{"formula": "HfWCr2N4", "sg": "P3m1", "case": "(0001)-plane biaxial strain: -2%", "xc": "SevenNet-l3i5 (machine-learned potential)", "volume [Å³/atom]": 9.5}